First-principles data

We ran r²SCAN on lithium stannate (Li2SnO3) (C2/c) and found that its calculated lowest direct bandgap is 3.60 eV.

When NaLa2BiO6 (P2_1/c) is calculated with r²SCAN, the calculated lowest direct bandgap is 3.18 eV.

When Ba3Si2B6O16 (P-1) is calculated with r²SCAN, the calculated lowest direct bandgap is 6.35 eV.

We ran HSE06 on MnSbO4 (Cmmm) and found that its calculated lowest direct bandgap is 3.47 eV.

We ran HSE06 on CrSi2N4 (P6_3/mmc) and found that its calculated lowest direct bandgap is 0.94 eV.

We ran r²SCAN on chromium nitride (CrN) (P6_3/mmc) and found that its calculated lowest direct bandgap is 1.33 eV.

We ran HSE06 on CsMgSb (P4/nmm) and found that its calculated lowest direct bandgap is 1.42 eV.

We ran r2SCAN+rVV10 on PbU2O4Cl4 (C2/m) and found that its calculated lowest direct bandgap is 1.02 eV.

When silver trifluoride (AgF3) (C222_1) is calculated with HSE06, the calculated lowest direct bandgap is 1.52 eV.

We ran HSE06 on lanthanum copper oxyselenide (LaCuOSe) (P4/nmm) and found that its calculated lowest direct bandgap is 2.68 eV. When LaCuOSe (P4/nmm) is measured, the band gap is 2.8 eV (direct).

We ran r2SCAN+rVV10 on Na2PdAs2 (P2_1/c) and found that its calculated lowest direct bandgap is 0.82 eV.

When CrVO4-type indium phosphate (Cmcm) is calculated with HSE06, the calculated lowest direct bandgap is 4.76 eV and the D_calc is 4.73 g/cc. When it is measured, the density is 4.9 g/cm³.

When KLiB2O3F2 (R32) is calculated with HSE06, the calculated lowest direct bandgap is 7.52 eV, the D_calc is 2.50 g/cc and the formation energy with respect to competing phases is 64 meV atom⁻¹.

When Cs2MnTe2 (Ibam) is calculated with HSE06, the calculated lowest direct bandgap is 3.35 eV.

When Ba2LaTaO6 (Cmc2_1) is calculated with HSE06, the calculated lowest direct bandgap is 4.67 eV.

We ran HSEsol on MgZn2P2 (F-43m) and found that its calculated lowest direct bandgap is 0.98 eV and its D_calc is 3.77 g/cc.